Simulation summary

1. F6GaNa3 [Ia-3]: DFT-HSE06 net magnetization 0.00 Bohr magnetons per atom